r2SCAN+rVV10//rev-vdW-DF2 predicts that the reaction Mo((CH3)3CN)2(N(CH3)2)2* → Mo((CH3)3CN)2(N(CH3)2)* + N(CH3)2* on Mo(321) precovered with 3.0 N(CH3)2 per nm² (surface cell area 1.67 nm²) (remark: the same calculation in rev-vdW-DF2 missed its lab check on clean surfaces' barriers; any barrier to entering the layer is left out) has an energy of the transition state relative to the gas-phase reactant of -0.12 eV.